Calculated properties

gaseous NiF(acac), name: (acetylacetonato)fluoronickel by G0W0@ωB97X-D3(BJ)//ωB97X-D3(BJ) (remark: not checked against measurements) => electron binding energy of occupied level 37, numbered downward from the highest with degenerate levels taken together 19.9 eV, electron binding energy of occupied level 38, numbered downward from the highest with degenerate levels taken together 23.2 eV, electron binding energy of occupied level 39, numbered downward from the highest with degenerate levels taken together 24.5 eV, electron binding energy of occupied level 40, numbered downward from the highest with degenerate levels taken together 25.3 eV, electron binding energy of occupied level 41, numbered downward from the highest with degenerate levels taken together 32.0 eV, electron binding energy of occupied level 42, numbered downward from the highest with degenerate levels taken together 32.8 eV